DFT results

According to r2SCAN, MoSi2-type Ti<sub>2</sub>Zn has a highest phonon energy of 37 meV.
At the PBEsol on HSE06 bands + spin-orbit coupling level, conduction electrons in cubic cadmium(II) telluride shows a highest phonon energy of 20 meV.